First-principles data

Ta(NMe2)5 adsorbed on β-Si3N4(0001) with 6.0 OH and 6.0 NH per nm², coverage 0.67 per nm², reacted: TaC10H31N5 (with H from the surface, unbound) by ωB97M-V//r2SCAN+rVV10 (remark: not checked against measurements; the surface is metastable, as it has a lower form; other products may be lower) → adsorption energy of the reacted state relative to the gas-phase molecule (negative if exothermic) -1.31 eV
CH2 adsorbate on non-crystalline Al2O3 with an areal density of 7.2 OH groups per nm², coverage 0.90 per nm², reacted: CH3 (with H from the surface, on O) by HSE06-D3//r2SCAN+rVV10 (remark: not checked against measurements; one small patch, and a learned potential made the glass; the surface is metastable, as it has a lower form; other products may be lower) → adsorption energy of the reacted state relative to the gas-phase molecule (negative if exothermic) -4.05 eV
MeCHO adsorbed on hydroxylated anatase TiO2(001), with 4.7 terminal OH per nm², coverage 0.78 per nm², reacted: C2H5O2 (with OH from the surface, on Ti) by HSE06-D3//r2SCAN+rVV10 (remark: not checked against measurements; the real surface's reconstruction is left out; other products may be lower) → adsorption energy of the reacted state relative to the gas-phase molecule (negative if exothermic) -0.89 eV
C2H4 adsorption complex on an amorphous SiO2 surface carrying Si-CH3 groups (4.1 groups/nm²), coverage 0.69 per nm², reacted: C3H7 (with CH3 from the surface, on Si) by rev-vdW-DF2//r2SCAN+rVV10 (remark: not checked against measurements; one small patch, and a learned potential made the glass; other products may be lower) → adsorption energy of the reacted state relative to the gas-phase molecule (negative if exothermic) -1.13 eV
MeCHO adsorbed on bare α-MoO3(010), coverage 0.77 per nm², reacted: 1 of its C on 1 O, rearranged, and in the adsorbate 1 C-H bond opened and 1 O-H bond formed by rev-vdW-DF2//r2SCAN+rVV10 (remark: other products may be lower) → adsorption energy of the reacted state relative to the gas-phase molecule (negative if exothermic) -0.97 eV
NH on (1×1)-H/Ru(0001), H at fcc sites, coverage 0.99 per nm², reacted: NH2 (with H from the surface, on Ru) by r2SCAN+rVV10 (remark: not checked against measurements; other products may be lower) → adsorption energy of the reacted state relative to the gas-phase molecule (negative if exothermic) -4.25 eV
MgCp2 adsorbed on bare NiSi(010), in the setting Pnma, whose b is the shortest axis, coverage 0.89 per nm², reacted: split into MgC5H5 (on Ni) and C5H5 (on Ni and Si), 5 Mg-C bonds opened by r2SCAN+rVV10 (remark: not checked against measurements; the thin slab distorts; the surface is metastable, as it has a lower form; other products may be lower) → adsorption energy of the reacted state relative to the gas-phase molecule (negative if exothermic) -2.28 eV
MeCHO adsorbed on Si(100)-(2×1), with one H on each dimer atom, coverage 0.85 per nm², reacted: C2H5O (with H from the surface, on Si) by HSE06-D3//r2SCAN+rVV10 (remark: not checked against measurements; other products may be lower) → adsorption energy of the reacted state relative to the gas-phase molecule (negative if exothermic) -1.85 eV
EtSH adsorbed on bare wurtzite ZnO(10-10), coverage 0.75 per nm², reacted: split into C2H5S (on Zn) and H (on O), 1 S-H bond opened by r2SCAN+rVV10 (remark: not checked against measurements; other products may be lower) → adsorption energy of the reacted state relative to the gas-phase molecule (negative if exothermic) -1.74 eV
InMe3 adsorbed on Si0.5Ge0.5(100), with OH on each dimer's Si and H on its Ge, on alternate sides of the row, coverage 0.82 per nm², reacted: split into InC2H6 (on Ge and O) and CH3 (on Si), 1 In-C bond opened by HSE06-D3//r2SCAN+rVV10 (remark: not checked against measurements; one random arrangement of the alloy; other products may be lower) → adsorption energy of the reacted state relative to the gas-phase molecule (negative if exothermic) -1.47 eV
hydroxylated monoclinic ZrO2(-111) with 2.3 terminal OH, 2.3 bridging OH and 2.3 H2O per nm², with HCl adsorbed, coverage 0.75 per nm², reacted: split into Cl (on Zr) and H (on O), 1 Cl-H bond opened by ωB97M-V//r2SCAN+rVV10 (remark: not checked against measurements; other products may be lower) → adsorption energy of the reacted state relative to the gas-phase molecule (negative if exothermic) -1.75 eV
CF2 adsorbed on GaN(0001) with OH on 3/4 of the top Ga atoms and H2O on the remaining 1/4, coverage 0.95 per nm², reacted: CHF2 (with H from the surface, on O) by rev-vdW-DF2//r2SCAN+rVV10 (remark: not checked against measurements; the slab has an unscreened polarization field; the surface is metastable, as it has a lower form; other products may be lower) → adsorption energy of the reacted state relative to the gas-phase molecule (negative if exothermic) -2.81 eV
RuCp2 adsorbed on bare TiN(111), ending in Ti, coverage 1.08 per nm², reacted: split into RuC10H8 (on Ti) and 2 × H (on Ti), 2 Ru-C and 2 C-H bonds opened by rev-vdW-DF2 (remark: the same calculation in r2SCAN+rVV10 missed its lab check; other products may be lower) → adsorption energy of the reacted state relative to the gas-phase molecule (negative if exothermic) -7.01 eV
SiMe2(NMe2)2 adsorbed on bare Mo(110), coverage 0.89 per nm², reacted: split into SiC5H15N2 (on Mo) and CH3 (on Mo), 1 Si-C bond opened by r2SCAN+rVV10 (remark: this method missed its lab check; other products may be lower) → adsorption energy of the reacted state relative to the gas-phase molecule (negative if exothermic) -2.21 eV
Co(CO)3(NO) on clean Rh(111), coverage 1.01 per nm², reacted: split into CoC2NO3 (on Rh) and CO (on Rh), 1 Co-C bond opened by rev-vdW-DF2 (remark: the same calculation in r2SCAN+rVV10 missed its lab check; other products may be lower) → adsorption energy of the reacted state relative to the gas-phase molecule (negative if exothermic) -3.78 eV
Cl2 on clean W(110), coverage 0.88 per nm², reacted: split into 2 × Cl (on W), 1 Cl-Cl bond opened by r2SCAN+rVV10 (remark: this method missed its lab check) → adsorption energy of the reacted state relative to the gas-phase molecule (negative if exothermic) -6.22 eV